{"compound": "F-substituted a-InGaZnO₄ (initially bare, 7.7 O nm⁻² replaced, 2 F for each)", "system": "removal of one surface atom as ZnF2(g), 1.16 nm² cell", "method": "RPBE//r2SCAN+rVV10", "remark": "not checked against measurements; a rebuilt layer, which a real surface needn't reach; an upper bound; one patch of a glass that a learned potential made", "ΔE_removal at the most favorable site found, with any ligands drawn from the surface [eV]": 1.72}
{"compound": "Ge (Fd-3m) doped with 1.85 at.% substitutional As (8.1×10²⁰ cm⁻³)", "system": "periodic array of neutral dopants, at the undoped r2SCAN lattice, conduction band edge taken at L", "method": "DFT-r2SCAN", "remark": "not checked against measurements", "SOC-induced change in E_F − E_CBM (undoped host, rigid-band approximation, same electron concentration) [eV]": 0.000}
{"compound": "O interstitial in an amorphous Al₂O₃ stack between TiN(001) electrodes with 5.2 nm⁻² excess O", "system": "1.7 Å from the electrode's outer plane at interface 1, 8.6×10¹³ per cm²", "method": "LAK", "remark": "one site in one model; the defect moves or rebonds away from this site; includes another atom's leaving its site; includes a wider rearrangement of the stack; only its sign was checked against measurements", "shift of the metal/oxide barrier for electrons (positive toward higher effective work function) [eV]": -0.51}
{"compound": "silicon carbide", "space_group": "F4̄3m", "system": "knocked-on carbon atom, bonded to 4 Si, 184-atom cell at 0 K, kicked along [0.75 0.4 1], 54° from pointing at a bonded neighbour, on a line that passes 1.0 Å from the C atom 2.9 Å ahead, one trajectory after a recoil of 27.1 eV", "method": "r2SCAN molecular dynamics", "PKA displacement at t = 2.16 fs [Å]": 0.44, "PKA displacement at t = 3.24 fs [Å]": 0.66, "PKA displacement at t = 4.92 fs [Å]": 0.97, "PKA displacement at t = 7.31 fs [Å]": 1.39, "PKA displacement at t = 10.59 fs [Å]": 1.91, "PKA displacement at t = 15.87 fs [Å]": 2.61}
{"compound": "gas-phase ion-pair formation e⁻ + AlMe3(C2H4) → AlMe2(C2H4)⁺ + CH3⁻ + e⁻", "method": "PBE0-D3(BJ)//ωB97X-D3(BJ)", "remark": "not checked against measurements", "thermodynamic threshold energy at 0 K [eV]": 8.92}
{"compound": "HfSi", "space_group": "Pnma", "system": "(210) surface, outer planes as cut: Hf2/Si2/Si2/Hf2 at depths of 0.0/0.2/1.9/2.0 Å, axes: 6.9 × 3.8 × 5.2 Å", "method": "r2SCAN+rVV10//rev-vdW-DF2", "remark": "not checked against measurements", "surface formation energy [J/m2]": 2.9}
{"compound": "AlMe2Cl/Si(110):H with one H on every top Si atom", "system": "coverage 0.80 per nm², intact", "method": "ωB97M-V//r2SCAN+rVV10", "remark": "not checked against measurements", "adsorption energy relative to half a free dimethylaluminium chloride molecule, [AlMe2Cl]2 [eV]": 0.15}
{"compound": "ordered Hf₀.₅Zr₀.₅O₂", "space_group": "Pc", "system": "aluminum–vacancy complex (Al_Zr–V_O), an ordered alloy, in its lowest form at each charge", "method": "DFT-r2SCAN", "remark": "not checked against measurements", "minimum eigenvalue of the elastic dipole tensor P(q = +1), electron chemical potential at the VBM (positive for a defect that expands the host) [eV]": -7.4, "middle of the three eigenvalues of the elastic dipole P, charge state q = +1, Fermi level pinned at the VBM, P > 0 for expansion [eV]": -1.0, "highest elastic dipole principal value for the defect with charge +1, Fermi level at the top of the valence band (expansion positive) [eV]": 5.3}
{"compound": "[Cu(H₃SiO₄)(H₂O)₅]⁺ dissolved in water", "system": "octahedral, doublet, ligand bound by 1 O, protonated at O ×3; ligand, in any protonation state: silicate", "method": "ωB97M-V/SMD//B3LYP-D4 with no outer waters", "IAO-derived charge on the copper atom [e]": 1.45, "IAO fragment charge of the H₃SiO₄ ligand [e]": -0.71, "mean IAO fragment charge per aquo ligand [e]": 0.05, "IAO charge on the most positive H [e]": 0.439, "spin density condensed to the copper atom": 0.79}
{"compound": "a free-standing (001) film of 12 cation layers cut from polar orthorhombic (Pca21) ZrO2", "system": "polar axis c, with 2 H2O taken up on each face and 1 × (H⁺ taken off on the positive face and H⁺ added on the negative face) per 27 Å² cell", "method": "one-shot HSE06 on r2SCAN+rVV10 orbitals and geometries", "remark": "this method missed its lab check; sensitive to the arrangement of H; the k-mesh can miss a band edge", "bulk-referenced IP on the positive side of the polarization [eV]": 6.98, "ionisation energy from the bulk band edge (polarisation's negative face) [eV]": 6.04}
{"compound": "CO₂(ads) on Ru(101̄1)", "method": "r2SCAN+rVV10//rev-vdW-DF2", "remark": "the same calculation in rev-vdW-DF2 missed its lab check on binding energies", "Gibbs adsorption energy within the harmonic approximation at 200 °C and 10 Pa [eV]": 0.03, "Gibbs adsorption energy within the harmonic approximation at 300 °C and 10 Pa [eV]": 0.28, "Gibbs adsorption energy within the harmonic approximation at 400 °C and 10 Pa [eV]": 0.53}
{"compound": "wurtzite gallium nitride", "space_group": "P6₃mc", "system": "oxygen–vacancy complex (O_N–V_Ga), charge -1, spin 1/2, about C1 symmetry, nucleus: Ga with 4 N at 1.92 to 1.95 Å, 1.93 Å from the atom with the most spin", "method": "DD-PBE0 on HSE06 geometries", "remark": "the isotropic part lacks core polarization", "gallium-69 contact hyperfine constant [MHz]": -91.8, "axial hyperfine coupling constant b of ⁶⁹Ga (with A∥ = a + 2b) [MHz]": 3.39}
{"compound": "ordered Ge₀.₂₅Si₀.₇₅", "space_group": "P4̄m2", "system": "molybdenum interstitial, an ordered alloy", "method": "r2SCAN with HSE06 band edges", "remark": "a lower state may be missing; a further charge may be stable; this method missed its lab check", "only stable charge state q [e]": 0.00}
{"compound": "the aqueous cleavage of the Ge-H bond of Ge(GeH3)2(OH)-H (a cluster model of germanium) by HF2⁻", "system": "3 further explicit waters, etchant at 1 mol/L, an alternative to the lowest path found, direct path with no adduct", "method": "ωB97M-V/C-PCM//B3LYP-D4", "remark": "this method missed its lab check; ωB97M-V's barriers for Ge and SiGe are far above those from measured etch rates", "Gibbs free energy barrier at 25 °C (largest rise from the reactants or any preceding minimum) [kJ mol⁻¹]": 123.8}
{"compound": "YIr3", "space_group": "R-3m", "system": "r2SCAN structure", "method": "r2SCAN with spin–orbit coupling + Boltzmann transport with a constant mean free path", "remark": "not checked against measurements", "orbital magnetoresistance with the field perpendicular to the current (three-axis average, field × mean free path = 100 T nm) [%]": 2.6, "orbital magnetoresistance with the field perpendicular to the current (three-axis average, field × mean free path = 1000 T nm) [%]": 70, "orbital LMR at B × MFP = 100 T nm (mean of three axes) [%]": 1.1, "orbital LMR at B × MFP = 1000 T nm (mean of three axes) [%]": 19}
{"compound": "H-passivated Si₀.₅Ge₀.₅(001)-2×1, except at the reaction site, pseudomorphic to Si with −2.0% in-plane strain", "system": "reaction Cl* + H* → HCl(g) (recombinative desorption) at neighbouring atoms of two dimers in one row (Si-Cl and Si-H), 2.36 nm² cell", "method": "RPBE//r2SCAN+rVV10", "remark": "r2SCAN+rVV10 missed its lab check on barriers; a lower path may exist; one random arrangement of the alloy; the saddle may be that of another motion", "activation energy E_a [eV]": 2.67, "reverse activation energy from the adsorbed products [eV]": -0.16, "overall barrier height, largest energy difference between any state and a later, higher one, counting desorption [eV]": 2.83}
{"compound": "gas-phase reaction [LuMe3]2 → 2 LuMe3", "method": "a collision-limit estimate on PBE0-D3(BJ)", "remark": "not checked against measurements", "common logarithm of an upper bound on the high-pressure-limit rate constant in s⁻¹ at 200 °C": -5.2, "common logarithm of an upper bound on the high-pressure-limit rate constant in s⁻¹ at 300 °C": -1.0, "common logarithm of an upper bound on the high-pressure-limit rate constant in s⁻¹ at 400 °C": 2.0}
{"compound": "a-InGaZnO (In:Ga:Zn = 1:1:2)", "system": "O atom (bonded to 2 In and 2 Zn; 3.57 Å from the defect) at an O vacancy holding one H (charge +1; as H on metal; the missing O was bonded to 2 In and 2 Zn; nearest metals Zn at 1.8 Å, In at 2.1 Å, In at 2.3 Å, Zn at 2.5 Å and In at 3.1 Å)", "method": "LAK on r2SCAN geometries", "remark": "such values missed their lab check; a learned potential made the glass", "¹⁷O quadrupolar coupling constant C_Q [MHz]": -1.68}
{"compound": "gaseous HfF4(NCMe)", "system": "name: (acetonitrile)tetrafluorohafnium", "method": "B2GP-PLYP-D3(BJ)//ωB97X-D3(BJ)", "remark": "not checked against measurements", "ionization energy (adiabatic, cation rearranged) [eV]": 11.33, "EA (adiabatic) [eV]": 0.70, "vertical detachment energy of the anion [eV]": 2.68}
{"compound": "bare monoclinic WO3(001)", "system": "ordered monolayer of the carboxylic acid C19H38O2 (R-COOH → RCOO* + H*, R = octadecyl, H* on a surface anion), 1.84 molecules per nm², 1 per cell", "method": "rev-vdW-DF2", "remark": "not checked against measurements; protons moved, so the layer isn't quite the equation's product", "energy of reaction per attached molecule starting from the unfunctionalised substrate and the gas (negative if downhill) [eV]": -2.63, "reaction energy per unit area relative to the uncoated surface and gas-phase molecules (negative = favorable) [eV/nm²]": -4.9}
{"compound": "five-coordinate site of α-AlF₃(011̄2)", "system": "reaction Al* + 3 F* + Al(CH3)3(g) → Al vacancy + AlF2(CH3)(g) + AlF(CH3)2(g) at a top Al atom (originally bonded to 5 F), 1.92 nm² cell", "method": "HSE06-D3(BJ)//r2SCAN+rVV10", "remark": "r2SCAN+rVV10 missed its lab check on which materials etch", "overall reaction energy, normalised to the number of atoms removed [eV]": 4.82}
{"compound": "diamond-cubic Ge", "space_group": "Fd-3m", "system": "C on Ge's site next to a vacancy of Ge, net spin 2 μB at charge -2 and 1 μB at charge -3", "method": "DFT-HSE06", "remark": "the spin is unsure; less sure for a partly filled level; depends on the cell's size", "charge-state transition level (2-/3-) referenced to the VBM [eV]": 0.61, "charge-state transition level (2-/3-) under the CBM [eV]": 0.18}
{"compound": "F-covered Al(100) at a coverage of 25.1 F atoms/nm², starting from the clean surface", "system": "1.27 nm² cell", "method": "r2SCAN+rVV10", "remark": "a rebuilt layer, which a real surface needn't reach; this method missed its lab check on level shifts", "vacuum level relative to the Fermi level [eV]": 4.60, "work function change relative to the unmodified surface [eV]": 0.18}
{"compound": "ZnEt2 adsorbed on α-cristobalite SiO2(101) with 2.4 OSiMe3 and 2.4 OH per nm²", "system": "coverage 0.61 per nm², intact", "method": "ωB97M-V//r2SCAN+rVV10", "remark": "not checked against measurements; distant slab atoms move, so it may depend on the cell's size; one of several forms of this termination", "ΔE_ads (negative means binding) [eV]": -0.96}
{"compound": "α-Al2O3", "space_group": "R-3c", "system": "Cl on O's site next to a vacancy of O, charge +1, atom: O with 3 Al at 1.80 to 1.90 Å, 2.7 Å from the defect", "method": "r2SCAN ΔSCF", "remark": "such values missed their lab check", "O 1s BE shift vs. pristine crystal [eV]": -0.35, "O 1s BE shift due to initial-state effects, relative to the perfect lattice [eV]": -0.28, "core-hole screening component of the oxygen 1s XPS chemical shift vs. the defect-free crystal [eV]": -0.07}
{"compound": "reactant complex of the gas-phase oxidative addition Ru(dmbd)(CO)2 + CH3OH → RuH(CH3O)(dmbd)(CO)2", "system": "singlet; dmbd: 2,3-dimethylbutadiene", "method": "ωB97X-D3(BJ)", "scissile O–H bond distance [Å]": 0.96, "Mayer bond order for the oxygen–hydrogen bond that undergoes cleavage in the reaction": 0.94, "Ru-O bond distance (bond that forms during the reaction) [Å]": 2.28, "Mayer bond index of the Ru-O bond that the reaction creates": 0.23, "Ru-H bond distance (bond that forms during the reaction) [Å]": 2.65, "Mayer bond index of the Ru-H bond that the reaction creates": 0.02}
{"compound": "Lu5Si3C", "space_group": "P63/mcm", "system": "r2SCAN structure", "method": "PBEsol + Boltzmann transport with a constant mean free path", "remark": "the same calculation in r2SCAN missed its lab check; so anisotropic that a polycrystal's value can lie far from the mean", "apparent carrier density 1/(e·abs(⟨R_H⟩)) at 295 K [×10²² cm⁻³]": 2.20, "Hall mobility at 295 K normalized to a 1 nm mean free path [cm²/(V s)]": 1.13}
{"compound": "gas-phase reaction [HfCl4]2 → 2 HfCl4", "method": "a collision-limit estimate on ωB97M-V//PBE0-D3(BJ)", "remark": "not checked against measurements; at the collision or kT/h limit", "common logarithm of an upper bound on the high-pressure-limit rate constant in s⁻¹ at 200 °C": 13.0}
{"compound": "titanium nitride", "space_group": "Fm3̄m", "system": "in shear on (111) along [-1-12], other stresses relaxed", "method": "DFT-r2SCAN", "remark": "past the first instability in r2SCAN", "minimum phonon frequency over q-points commensurate with a small supercell at a shear strain of 17.5% (excluding acoustic modes at Γ, imaginary given as negative) [THz]": -1.96, "minimum phonon frequency over q-points commensurate with a small supercell at a shear strain of 21% (excluding acoustic modes at Γ, imaginary given as negative) [THz]": -4.10}
{"compound": "gas-phase electron-impact dissociative ionization e + AsHF → AsH⁺ + F + 2e", "method": "ωB97M-V//ωB97X-D3(BJ)", "remark": "not checked against measurements", "thermodynamic threshold energy at 0 K [eV]": 13.67}
{"compound": "wurtzite Al0.75Sc0.25N with Ga on 8.33% of the cation sites", "system": "(0001) film at +3% biaxial strain, one quasi-random Al32Sc12Ga4N48 cell", "method": "DFT (LDA)", "remark": "not checked against measurements", "a lattice parameter [Å]": 3.300, "cell parameter c [Å]": 4.782}
{"compound": "AlH(acac)* → AlH* + acac* on Ir(111)", "system": "acac: acetylacetonate", "method": "harmonic transition-state theory on r2SCAN+rVV10//rev-vdW-DF2", "remark": "the same calculation in rev-vdW-DF2 missed its lab check on barriers; the barrier may be far too high, as the path may not begin at the reactant's lowest pose; DFT didn't follow the whole path", "log10(k_f/s⁻¹) at 200 °C": -8.5, "log10(k_f/s⁻¹) at 300 °C": -4.8, "log10(k_f/s⁻¹) at 400 °C": -2.2, "300 °C reverse rate constant per site at unit coverages, log10(k/s⁻¹)": 10.3}